Te2S3Cl in P-1, #2 | r²SCAN+rVV10 | average Bader volume of Te 26.2 Å3 | average Bader volume of S 27.0 Å3 | average Bader volume of Cl 28.5 Å3
ScPdPt6 in P4/mmm | r2SCAN meta-GGA | average Bader volume of Sc 8.9 Å3 | average Bader volume of Pd 13.8 Å3 | average Bader volume of Pt 16.8 Å3
KLuC2O6 in C2/c, #15 | r2SCAN meta-GGA | average Bader volume of K 18.9 Å3 | average Bader volume of Lu 11.5 Å3 | average Bader volume of C 3.1 Å3 | average Bader volume of O 14.9 Å3
Bi2MoTi5 in I4/mmm, #139 | r2SCAN meta-GGA | average Bader volume of Ti 13.5 Å3 | average Bader volume of Mo 24.6 Å3 | average Bader volume of Bi 27.4 Å3
NaBCl4 in I-42m, #121 | r2SCAN meta-GGA | average Bader volume of Na 10.4 Å3 | average Bader volume of B 2.5 Å3 | average Bader volume of Cl 31.7 Å3
Co2Mn3 in R-3m, #166 | r2SCAN meta-GGA | average Bader volume of Mn 11.8 Å3 | average Bader volume of Co 13.1 Å3
PuCe3K4S8 in R-3m, #166 | r²SCAN+rVV10 | average Bader volume of K 21.2 Å3 | average Bader volume of Ce 20.6 Å3 | average Bader volume of Pu 20.8 Å3 | average Bader volume of S 34.3 Å3
Hf4GaC2As in P-6m2 | r2SCAN meta-GGA | average Bader volume of Hf 13.1 Å3 | average Bader volume of Ga 24.4 Å3 | average Bader volume of C 14.5 Å3 | average Bader volume of As 22.3 Å3
PtIr2Rh in R3m, #160 | r2SCAN meta-GGA | average Bader volume of Rh 13.6 Å3 | average Bader volume of Ir 14.3 Å3 | average Bader volume of Pt 15.2 Å3
C24H24N2O2 in P-1, #2 | r²SCAN+rVV10 | average Bader volume of C 9.9 Å3 | average Bader volume of H 6.3 Å3 | average Bader volume of O 18.0 Å3 | average Bader volume of N 14.3 Å3
Fe4MnTa in F-43m, #216 | r2SCAN meta-GGA | average Bader volume of Ta 15.3 Å3 | average Bader volume of Mn 12.4 Å3 | average Bader volume of Fe 12.6 Å3
CaCuGa in Pnma | r2SCAN meta-GGA | average Bader volume of Ca 14.0 Å3 | average Bader volume of Cu 20.9 Å3 | average Bader volume of Ga 23.1 Å3